Calculated properties

[r2SCAN] Sr₂CaPd₄Zn₃ (space group P4̄m2): 4d orbital population per Pd atom (occupied states) = 9.7, occupied Pd 4d band centre relative to E_F = -3.07 eV, 3d orbital population per Zn atom (occupied states) = 10, occupied Zn 3d band centre relative to E_F = -7.34 eV
[r2SCAN] monoclinic RbH₂PO₄ (space group P2₁/c): 2p orbital population per O atom (occupied states) = 5.1, centroid of the occupied O 2p PDOS (E_VBM = 0) = -2.58 eV
[r2SCAN] Ti₂AuSn (space group P4/mmm): 5p orbital population per Sn atom (occupied states) = 3.2, occupied Sn 5p band centre relative to E_F = -3.74 eV
[r2SCAN+U] Tl₂NpCl₆ (space group P2₁/c): 6s orbital population per Tl atom (occupied states) = 2.0, centroid of the occupied Tl 6s PDOS (E_VBM = 0) = -2.81 eV, 6p orbital population per Tl atom (occupied states) = 0.6, 6d orbital population per Np atom (occupied states) = 2.1, 5f orbital population per Np atom (occupied states) = 3.8, centroid of the occupied Np 5f PDOS (E_VBM = 0) = -0.89 eV
[r2SCAN+rVV10] LiGaI₄ (space group P2₁/c): 4s orbital population per Ga atom (occupied states) = 1.1, centroid of the occupied Ga 4s PDOS (E_VBM = 0) = -6.76 eV, 4p orbital population per Ga atom (occupied states) = 1.8, 5p orbital population per I atom (occupied states) = 5.3, centroid of the occupied I 5p PDOS (E_VBM = 0) = -1.44 eV
[r2SCAN+rVV10] C₈H₁₅B₉O₂Ru (space group P2₁): 2p orbital population per C atom (occupied states) = 2.7, centroid of the occupied C 2p PDOS (E_VBM = 0) = -5.09 eV, 2p orbital population per O atom (occupied states) = 4.4, centroid of the occupied O 2p PDOS (E_VBM = 0) = -5.76 eV
[r2SCAN] Ba₂PtSi (space group P2₁/m): 5p orbital population per Ba atom (occupied states) = 6.0, occupied Ba 5p band centre relative to E_F = -14.15 eV, 5d orbital population per Pt atom (occupied states) = 9.3, occupied Pt 5d band centre relative to E_F = -3.22 eV, 3p orbital population per Si atom (occupied states) = 3.7, occupied Si 3p band centre relative to E_F = -2.12 eV
[r2SCAN] RbNa₈Ga₃P₆ (space group Pnma): 4p orbital population per Rb atom (occupied states) = 6.0, centroid of the occupied Rb 4p PDOS (E_VBM = 0) = -11.47 eV, 4s orbital population per Ga atom (occupied states) = 1.1, centroid of the occupied Ga 4s PDOS (E_VBM = 0) = -7.32 eV, 4p orbital population per Ga atom (occupied states) = 2.1, 3p orbital population per P atom (occupied states) = 4.3